According to optB88-vdW, a neutral Pt-on-Rh antisite (Pt<sub>Rh</sub>) in CdPtRh<sub>2</sub>O<sub>6</sub> (space group Cmmm, No. 65) (periodic cell with 30 atoms) has a density of states within about 0.4 eV of the Fermi energy of 0.563 states/eV per atom.